Simulation summary

DyEr3 intermetallic (space group #194), (0001) facet by RPBE → RPBE molecular adsorption energy of H2 -0.09 eV
Zr5Pb3Sn intermetallic (space group #193), (10-10) facet by RPBE → RPBE molecular adsorption energy of H2 -0.10 eV
Pd8Au2Al intermetallic (space group #12), (51-1) facet by RPBE → RPBE molecular adsorption energy of H2 -0.09 eV
tetragonal WSi2(110) surface (space group #139) by RPBE → RPBE molecular adsorption energy of H2 -0.47 eV
MoNiP2 (space group P63/mmc), (0001) surface by RPBE → RPBE molecular adsorption energy of H2 -0.53 eV
erbium palladium silicide (ErPd2Si2) (space group #139), (103) facet by RPBE → RPBE molecular adsorption energy of H2 -0.10 eV
YMg4Ga2 intermetallic (space group #136), (211) facet by RPBE → RPBE molecular adsorption energy of H2 -0.08 eV
hexagonal ZrO (space group P-62m), (10-11) surface by RPBE → RPBE molecular adsorption energy of H2 -0.30 eV